Simulation summary

r2SCAN meta-GGA run on rhombohedral RaOsF6 (radium osmium fluoride) in R-3m finished: Vzz(Ra) = 11.0 ×10²¹ V/m², EFG asymmetry parameter η at the Ra site = 0.00, Vzz(F) = 13.4 ×10²¹ V/m², EFG asymmetry parameter η at the F site = 0.06
r2SCAN meta-GGA run on V4C3S in P63/mmc finished: Bader partial charge averaged over V sites = 1.53 e, Bader partial charge averaged over C sites = -1.67 e, Bader partial charge averaged over S sites = -1.11 e
r2SCAN meta-GGA run on ZrNiAl-type ErPdAl finished: imaginary part of the interband dielectric function at 3 eV = 13, imaginary part of the interband dielectric function at 5 eV = 6.6
r2SCAN+U run on triclinic BaLa3Ti4O12 (barium lanthanum titanium oxide) in P1 finished: ⟨V_Bader⟩(Ba) = 20.6 Å3, ⟨V_Bader⟩(La) = 17.8 Å3, ⟨V_Bader⟩(Ti) = 7.6 Å3, ⟨V_Bader⟩(O) = 12.4 Å3
r2SCAN+rVV10 run on tetragonal La5AuTe4 (lanthanum gold telluride) in I4/m finished: average interband ε₂ between 800 and 2500 nm = 26
r2SCAN meta-GGA run on cubic Sc12Fe6In intermetallic in Im-3 finished: formation energy from the elements = -0.1 eV/atom
r2SCAN meta-GGA run on rhombohedral Sc4Au3Zn intermetallic in R-3m finished: reflectivity (450 nm) = 34 %, reflectivity (550 nm) = 37 %, reflectivity (633 nm) = 43 %, reflectivity (650 nm) = 45 %
r2SCAN+rVV10 run on Rb2K2HgAs2 in R-3m finished: Bader partial charge averaged over Rb sites = 0.72 e, Bader partial charge averaged over K sites = 0.76 e, Bader partial charge averaged over Hg sites = -0.41 e, Bader partial charge averaged over As sites = -1.28 e
r2SCAN+rVV10 run on triclinic C12H12Cl2CoN2 in P-1 finished: shortest H–C bond length = 1.08 Å, shortest N–C bond length = 1.34 Å, first-neighbor distance r(C–C) = 1.38 Å, shortest N–Co bond length = 1.99 Å, shortest Co–Cl bond length = 2.22 Å
r2SCAN+rVV10 run on monoclinic PuBr5Cl in Cm finished: DOS at EF = 0.22 per eV per atom
r2SCAN+rVV10 shifted to the HSE06 gap run on monoclinic CsPuSnSe3 (cesium plutonium tin selenide) in P21/m finished: refractive index n for 589 nm light polarised at 3° to the c axis = 2.45, index of refraction at 589 nm approximately perpendicular to the bc-plane = 2.63, refractive index along the b axis at 589 nm = 3.17
r2SCAN meta-GGA run on Rb2CdSnO4 in I-4 finished: ⟨V_Bader⟩(Rb) = 25.4 Å3, ⟨V_Bader⟩(Cd) = 18.3 Å3, ⟨V_Bader⟩(Sn) = 14.1 Å3, ⟨V_Bader⟩(O) = 17.9 Å3